{"compound": "hexagonal N3 Ta2 Zr1(101̄0) slab", "space_group": "P6̄2m, No. 189", "system": "film 18.3 angstroms in thickness", "method": "PET-OMAD-S (machine-learned potential)", "surface energy [J m-2]": 2.95}
{"compound": "fcc nickel(0 0 1) slab", "system": "film 3.5 angstroms in thickness", "expt.": "Ni (Fm-3m): mean surface energy 1.82 J/m²", "method": "DFT (PBE)", "surface energy [J m-2]": 2.17}